First-principles data

CH₃NC(CH)N on the (101) face of Al/Cu-terminated θ-CuAl₂ by optB88-vdW//rev-vdW-DF2 (remark: the same calculation in rev-vdW-DF2 missed its lab check) -> formation energy E_f with respect to gaseous CH₄, NH₃ and H₂ 2.56 eV
Ru(acac)2(CO)₂* ⟶ Ru(acac)2(CO)* + CO* over Ru(101̄5) at a precoverage of 5.9 Al nm⁻², 1.69 nm² cell, acac: acetylacetonate by harmonic transition-state theory on r²SCAN+rVV10//rev-vdW-DF2 (remark: the same calculation in rev-vdW-DF2 missed its lab check on clean surfaces' barriers; may be too fast, as any rise to the separated fragments isn't counted) -> log10(kf/s⁻¹) at 200 °C 1.4, log10(kf/s⁻¹) at 300 °C 3.5, log10(kf/s⁻¹) at 400 °C 4.9, log10 of the reactive sticking probability at 300 °C 0.0
3C-silicon carbide, Ti on the C site, charge +2, Ti relaxed off the site, like an interstitial beside a vacancy by HSE06 (partly with r²SCAN force constants) + T-matrix (remark: not checked against measurements; the defect's scattering is probably a little low; a charged defect's resonance can depend on the cell's size; from a small supercell, whose images affect the defect strongly) -> lowest phonon scattering resonance frequency (sharp or broad) from phase-shift analysis 5.6 THz
an O vacancy near the interface of SiO2 on the polar faces of Al0.25Ga0.75N, 3.0 Å into the amorphous SiO2 from interface 1, the metal face, (0001), of Al0.25Ga0.75N against SiO2, total charge 0, reaction: Si-Si + H2 → Si-H + H-Si by r²SCAN + transition-state theory with a kT/h prefactor (remark: one path at one site in one model; not checked against measurements) -> log10 of the zero-point-energy-corrected forward reaction frequency in Hz (s⁻¹) at 125 °C 6.9, log10 of the zero-point-energy-corrected forward reaction frequency in Hz (s⁻¹) at 400 °C 9.6, decadic logarithm of the ZPVE-corrected rate constant of the reverse reaction in s⁻¹ at 125 °C -9.1, decadic logarithm of the ZPVE-corrected rate constant of the reverse reaction in s⁻¹ at 400 °C 0.1
Ti (titanium) in P6₃/mmc, No. 194, suspended 1.03 nm diameter [21̄1̄0]-oriented nanowire, 14 atoms per repeat by r²SCAN (remark: this method missed its lab check on elements' work functions; magnetic here, unlike the bulk, perhaps spuriously) -> work function 3.79 eV
beta-Si3N4 in P63/m, C on N's site next to a vacancy of N, on the N site with 3 Si neighbours at a mean 1.73 Å and the N site with 3 Si neighbours at a mean 1.74 Å, net spin 1 μB at charge -1 and 0 μB at charge -2, in a metastable form at charge -2 by HSE06 (remark: the pair isn't bound at some charges) -> ε(-/2-) − Ev 3.87 eV, Ec − ε(-/2-) 1.90 eV
pristine (001) facet of monoclinic-phase HfO₂, ordered monolayer of the thiol C11H22S (R-SH → RS* + H*, R = undec-10-enyl, H* on a surface anion) by BEEF-vdW on rev-vdW-DF2 geometries (remark: not checked against measurements; the surface may rebuild to a lower form; a small difference, which magnifies errors; at one density or more, includes a rearrangement of the surface) -> incremental reaction energy per added molecule (2.53 → 3.79 nm⁻², negative if exothermic) -0.8 eV
CuAu-I ordered InGaAs₂, Cr on the Ga site, net spin 3 μB at charge 0 and 4 μB at charge -1 by HSE06 + one-dimensional multiphonon theory (remark: other routes probably dominate; such values missed their lab check badly, and real capture can be far faster) -> electron capture cross section by direct multiphonon emission at room temperature for the defect in charge state 0 1.8e-22 cm², electron capture cross section by direct multiphonon emission at 150 K for the defect in charge state 0 2.1e-22 cm², electron capture cross section by direct multiphonon emission at 450 K for the defect in charge state 0 1.5e-22 cm², electron capture coefficient Cn at room temperature by direct multiphonon capture, initial charge state 0 1.1e-14 cm³/s, apparent activation energy for thermally activated electron capture, from σn(T) near 300 K, capture at charge 0 -0.01 eV
P at the Σ19 (331)[11̄0] symmetric tilt grain boundary in fcc Cu, substituting for Cu, 0.9 solute atoms per nm² by r²SCAN + Landauer transport (remark: this method missed its lab check on pure metals' clean boundaries; may not be converged) -> solute-induced increase in specific grain boundary resistance 0.044 fΩ m², AR 0.298 fΩ m², average probability of electron reflection 25.6 %, ballistic Landauer conductance per unit area 0.8593 ×10¹⁵ S/m²
H₂O* → OH* + H* on Mo(110) precovered with 1.8 CH₂CHCHCH₂/nm², 1.12 nm² cell by harmonic transition-state theory on rev-vdW-DF2 (remark: this method missed its lab check on clean surfaces' barriers; the layer has a lower arrangement that the search missed; any barrier to entering the layer is left out) -> log10(sr) at 300 °C, with sr the reactive sticking coefficient without blocking by the layer -0.2
amorphous Ga2O3, O atom (bonded to 3 Ga; 3.68 Å from the defect) (the lower in shift of 2 such) at an O vacancy holding two H (charge 0; as two H on metals; the missing O was bonded to 3 Ga; nearest metals Ga at 1.9 Å, Ga at 2.2 Å, Ga at 2.6 Å, Ga at 2.7 Å and Ga at 2.9 Å) by r²SCAN (remark: not checked against measurements; a learned potential made the glass; with the core hole its sign may differ) -> initial-state oxygen 1s core-electron binding energy minus its mean value in the film without defects 0.14 eV, O 1s binding energy shift in the initial-state approximation, relative to the same atom without the defect 0.22 eV
gas-phase dissociative ionization e⁻ + BPhCl2 → BPhCl + Cl⁺ + 2 e⁻ by PBE0-D3(BJ)//ωB97X-D3(BJ) (remark: not checked against measurements) -> thermochemical threshold Eth(0 K) 18.14 eV
hydroxylated α-cristobalite SiO₂(101) (single silanols, 4.9 OH/nm²), band of the symmetric Si-C stretch of CH3 bonded to Si (mixed with the symmetric Si-O stretch of O bonded to two Si; one mode per cell) at the reacting site before the step O-SiMe3* + AlMe3 → O-AlMe2* + SiMe4 (earlier: SiMe3(NMe2) binds at O-H and loses NMe2 as HNMe2), 1.6 nm² cell by rev-vdW-DF2 (remark: such values missed their lab check in r2SCAN+rVV10; less sure, as it couples to atoms that were held) -> harm. freq. 579 cm^-1
zinc-blende InP in F-43m, Mo on In's site, in its lowest form at each charge by r²SCAN (remark: the spin is unsure) -> diagonal component of the isotropic elastic dipole tensor, P11 = P22 = P33 (charge state 0, positive for lattice expansion) -4.3 eV
product complex of the gas-phase ligand exchange Ru(CH2CHCH2)2(cod) + Si2H6 → RuH(CH2CHCH2)(cod) + CH2CHCH2SiH2SiH3, singlet; cod: 1,5-cyclooctadiene by ωB97M-V//ωB97X-D3(BJ) (remark: not checked against measurements) -> ΔH(298 K) relative to separated reactants -32.2 kJ mol⁻¹
bare Si(001)-(2×1) surface, biaxial strain −3.0%, neutral Pb atom on Si's site, 2.22 nm² cell by r²SCAN+rVV10 (remark: this method missed its lab check) -> segregation energy to the 6th atomic layer from the 9th (negative = energetically favored) -0.04 eV